Simulation summary

When O on the S site (site 2 of 2) in orthorhombic Y4AlS3 (Cmmm) (1 out of 12) is calculated with HISS, the average DOS within approximately ±0.4 eV of the Fermi level is 0.283 states/eV per atom.

We ran r2SCAN meta-GGA on Bi on the Sb site in orthorhombic Cu3SbTe4 (Pmn2_1) (1 out of 4) and found that its average DOS within approximately ±0.4 eV of the Fermi level is 0.427 states/eV per atom.

When tetragonal MgGa6Al (P4/mmm) is calculated with r2SCAN meta-GGA, the average DOS within approximately ±0.4 eV of the Fermi level is 0.346 states/eV per atom.

When monoclinic Y5TiN6 (C2/m) is calculated with HSE06 hybrid DFT, the average DOS within approximately ±0.4 eV of the Fermi level is 0.131 states/eV per atom.